Computed values

CHF₃ on hydroxyl-covered wurtzite ZnO(0001), bridging OH density 5.6 nm⁻², 0.92 intact molecules per nm²
functional: RPBE-D3//r2SCAN+rVV10
remark: not checked against measurements; the slab has an unscreened polarization field; a bond of the surface opens
Ead (negative values indicate attraction to the surface): -0.38 eV

CH3CH2CH2N(CH3)CH3 adsorbed on Ni/Si-terminated NiSi(010) (axes b < a < c)
functional: optB88-vdW//rev-vdW-DF2
remark: the same calculation in rev-vdW-DF2 missed its lab check
adsorption energy, with more negative values meaning stronger binding: -1.35 eV
E_form (ref. CH₄(g), NH₃(g), H₂(g)): 2.48 eV

Rh(Me-amd)(CO)2 adsorbed on Rh(111) precovered with 7.6 CO per nm², 1.57 nm² cell, Me-amd: N,N'-dimethylacetamidinate
functional: RPBE//rev-vdW-DF2
remark: the same calculation in rev-vdW-DF2 missed its lab check on clean surfaces
adsorption energy, with more negative values meaning stronger binding: 1.47 eV

MoO2Cl2 adsorbed on Cu(100), with half a layer of Cl in fourfold hollows (c(2×2)), coverage 0.99 per nm², intact
functional: vdW-DF2
remark: not checked against measurements
Ead (negative values indicate attraction to the surface): -0.38 eV

SiCl4 adsorbed on Si-terminated Mo3Si(110) precovered with 11.8 N per nm², 1.35 nm² cell
functional: RPBE//rev-vdW-DF2
remark: the same calculation in rev-vdW-DF2 missed its lab check on clean surfaces; the surface itself rearranges; the layer rearranges into a lower form than its reference; may include a further rebuilding of the surface
adsorption energy, with more negative values meaning stronger binding: 0.30 eV
ΔE_ads relative to the clean surface (positive = weaker adsorption): 0.00 eV

SiH2I2 adsorbed on Si-terminated PtSi(011) (axes b < a < c) precovered with 5.1 F per nm², 1.58 nm² cell
functional: rev-vdW-DF2
remark: this method missed its lab check on clean surfaces; it may split as it lands
adsorption energy, with more negative values meaning stronger binding: -0.44 eV

cyclic adsorbate cyclo[C(CH₂CH₃)CH₂CH₂CH₂CH] on an Ir(100) slab
functional: RPBE//rev-vdW-DF2
remark: the same calculation in rev-vdW-DF2 missed its lab check
adsorption energy, with more negative values meaning stronger binding: -0.14 eV
formation energy w.r.t. CH₄(g) + H₂(g): 6.65 eV

OH adsorbed on amorphous Si3N4 with 4.3 F and 4.3 NH per nm², coverage 0.86 per nm², intact
functional: r2SCAN+rVV10
remark: not checked against measurements; one small patch, and a learned potential made the glass; the surface is metastable, as it has a lower form; a bond of the surface opens
Ead (negative values indicate attraction to the surface): -3.09 eV

C₂H₄ adsorbed on the ZrAl₃(110) surface, D0₂₃ structure, Al-terminated
functional: RPBE//rev-vdW-DF2
remark: the same calculation in rev-vdW-DF2 missed its lab check
adsorption energy, with more negative values meaning stronger binding: -0.55 eV
formation energy w.r.t. CH₄(g) + H₂(g): 1.88 eV

CH₃OH adsorbed on the Mo(321) surface with 1.8 preadsorbed acetylacetonate ligands per nm², 1.67 nm² cell, acac: acetylacetonate
functional: RPBE//rev-vdW-DF2
remark: the same calculation in rev-vdW-DF2 missed its lab check on clean surfaces; the layer has a lower arrangement that the search missed
adsorption energy, with more negative values meaning stronger binding: -0.42 eV

adsorbed CHF₃ on a bare monoclinic HfO₂ (001) surface, 0.95 intact molecules per nm²
functional: r2SCAN+rVV10
remark: not checked against measurements; the surface is metastable, as it has a lower form; a bond of the surface opens
Ead (negative values indicate attraction to the surface): -0.74 eV

SiMe3Cl adsorbed on bare tetragonal SrTiO3(001), SrO-ended, 0.83 intact molecules per nm²
functional: HSE06-D3//r2SCAN+rVV10
remark: not checked against measurements; the real surface's reconstruction is left out; at best metastable, as a reacted form is lower in r2SCAN+rVV10
Ead (negative values indicate attraction to the surface): -0.90 eV

Ru(tmm)(CO)3 adsorbed on Ru(10-15) precovered with 8.9 O per nm², 1.69 nm² cell, tmm: trimethylenemethane
functional: RPBE//rev-vdW-DF2
remark: the same calculation in rev-vdW-DF2 missed its lab check on clean surfaces; the layer rearranges into a higher form than its reference, and a lower one may exist; an adsorbed state may be short-lived; the layer has a lower arrangement that the search missed; the search may have missed a lower arrangement of the layer
adsorption energy, with more negative values meaning stronger binding: -0.08 eV

Sn(NMe2)4 adsorbed on fluorinated rutile TiO2(110), with 5.2 terminal F and 5.2 bridging F per nm², 0.87 intact molecules per nm²
functional: HSE06-D3//r2SCAN+rVV10
remark: not checked against measurements; the program warned about an electronic state; the gap nearly closes, so it's sensitive to the cell and method; depends on the slab's thickness; the surface is metastable, as it has a lower form
Ead (negative values indicate attraction to the surface): -0.82 eV

adsorbed TaCl₄ on Al-terminated Al₃Ta(110) carrying 4.3 pre-adsorbed I per nm², periodic surface cell of 1.4 square nanometres
functional: optB88-vdW//rev-vdW-DF2
remark: the same calculation in rev-vdW-DF2 missed its lab check on clean surfaces; the layer rearranges into a higher form than its reference, and a lower one may exist; an adsorbed state may be short-lived
adsorption energy, with more negative values meaning stronger binding: -1.50 eV

SiMe3(NHSiMe3) adsorbed on fluorinated bixbyite In2O3(111), with 3.4 bridging F per nm², 0.56 intact molecules per nm²
functional: RPBE-D3//r2SCAN+rVV10
remark: not checked against measurements
Ead (negative values indicate attraction to the surface): -0.78 eV

C₂H₆/hydroxylated β-Ga₂O₃(010) with terminal and bridging OH coverages of 5.8 and 5.8 nm⁻² respectively, 0.73 intact molecules per nm²
functional: HSE06-D3//r2SCAN+rVV10
remark: not checked against measurements
Ead (negative values indicate attraction to the surface): -0.33 eV

atomic Cl adsorbed on Ru/Si-terminated CsCl-type RuSi(110) precovered with 6.2 P per nm², periodic surface cell of 0.97 square nanometres
functional: rev-vdW-DF2
remark: this method missed its lab check on clean surfaces; the surface itself rearranges
adsorption energy, with more negative values meaning stronger binding: -2.98 eV
ΔE_ads relative to the clean surface (positive = weaker adsorption): 0.06 eV

GaMe3 adsorbed on GaN(10-10), with one NH2 on each top Ga and one H on each top N, 1.01 intact molecules per nm²
functional: ωB97M-V//r2SCAN+rVV10
remark: not checked against measurements
Ead (negative values indicate attraction to the surface): -1.16 eV

SiH₃(NiPr₂) adsorbed on Cl-terminated Si(111), with one Cl on each top Si atom, 0.87 intact molecules per nm²
functional: RPBE-D3//r2SCAN+rVV10
remark: not checked against measurements; the gap nearly closes, so it's sensitive to the cell and method
Ead (negative values indicate attraction to the surface): -0.40 eV

Ti(CH₃)Cl₃ adsorbed on the N(CH₃)₂-precovered, Si-terminated C54-TiSi₂(111) surface (3.7 N(CH₃)₂/nm²), periodic surface cell of 1.36 square nanometres
functional: r2SCAN+rVV10//rev-vdW-DF2
remark: the same calculation in rev-vdW-DF2 missed its lab check on clean surfaces
adsorption energy, with more negative values meaning stronger binding: -0.59 eV

adsorbed AlH(CH₃)₂ on Al-terminated RuAl(100) carrying 13.0 pre-adsorbed F per nm², periodic surface cell of 1.07 square nanometres
functional: RPBE//rev-vdW-DF2
remark: the same calculation in rev-vdW-DF2 missed its lab check on clean surfaces; the surface itself rearranges
adsorption energy, with more negative values meaning stronger binding: -0.76 eV

Al(CH₃)₃ adsorbed on the Al/Cu-terminated (101) surface of θ-CuAl₂
functional: rev-vdW-DF2
remark: this method missed its lab check; some starts fell apart, so it may be short-lived
adsorption energy, with more negative values meaning stronger binding: -0.87 eV
E_form (ref. Al(s), CH₄(g), H₂(g)): 1.14 eV

NiCp(NO) adsorbed on Ni-terminated δ-Ni2Si(100) (axes b < a < c) precovered with 2.9 N(CH3)2 per nm², periodic surface cell of 1.05 square nanometres
functional: optB88-vdW//rev-vdW-DF2
remark: the same calculation in rev-vdW-DF2 missed its lab check on clean surfaces; the layer rearranges into a higher form than its reference, and a lower one may exist; an adsorbate's ring lies on the surface, and has nearly left its metal
adsorption energy, with more negative values meaning stronger binding: -2.15 eV
ΔE_ads relative to the clean surface (positive = weaker adsorption): 0.72 eV

Ru(EtCp)2 adsorbed on amorphous Al2O3 with 7.2 F per nm², coverage 0.45 per nm², intact
functional: ωB97M-V//r2SCAN+rVV10
remark: not checked against measurements; one small patch, and a learned potential made the glass; the surface is metastable, as it has a lower form
Ead (negative values indicate attraction to the surface): -1.30 eV

SiH4 adsorbed on Si-terminated TaSi2(10-12) precovered with 6.5 I per nm², 1.53 nm² cell
functional: RPBE//rev-vdW-DF2
remark: the same calculation in rev-vdW-DF2 missed its lab check on clean surfaces; the surface itself rearranges; an adsorbed state may be short-lived; the search may have missed a lower arrangement of the layer
adsorption energy, with more negative values meaning stronger binding: 0.05 eV

Ti(NMe2)4 adsorbed on a free monolayer of WS2, 0.72 intact molecules per nm²
functional: ωB97M-V//r2SCAN+rVV10
remark: not checked against measurements
Ead (negative values indicate attraction to the surface): -0.81 eV

Co(acac)2 adsorbed on Co/Si-terminated CoSi(100) precovered with 10.2 H per nm², 1.56 nm² cell, acac: acetylacetonate
functional: optB88-vdW//rev-vdW-DF2
remark: the same calculation in rev-vdW-DF2 missed its lab check on clean surfaces
adsorption energy, with more negative values meaning stronger binding: -1.76 eV
ΔE_ads relative to the clean surface (positive = weaker adsorption): 1.27 eV

WF₆ adsorbed on AlN(0001) with 3/4 ML F (three F per four top Al atoms), 1.00 intact molecules per nm²
functional: r2SCAN+rVV10
remark: not checked against measurements; the slab has an unscreened polarization field; a bond of the surface opens
Ead (negative values indicate attraction to the surface): -2.32 eV

CpH* on Al-terminated Ni₂Al₃(10-11)
functional: optB88-vdW//rev-vdW-DF2
remark: the same calculation in rev-vdW-DF2 missed its lab check
adsorption energy, with more negative values meaning stronger binding: -2.02 eV
formation energy w.r.t. CH₄(g) + H₂(g): 3.95 eV

SiMe4 adsorbed on bare Pd(111), 0.95 intact molecules per nm²
functional: r2SCAN+rVV10
remark: this method missed its lab check
Ead (negative values indicate attraction to the surface): -0.74 eV

SiBr₃Cl on the Sc/Si-terminated ScSi(010) surface (c < a < b setting)
functional: optB88-vdW//rev-vdW-DF2
remark: the same calculation in rev-vdW-DF2 missed its lab check
adsorption energy, with more negative values meaning stronger binding: -3.43 eV
formation energy with HCl(g), SiH₄(g), HBr(g) and H₂(g) as reference species: -6.55 eV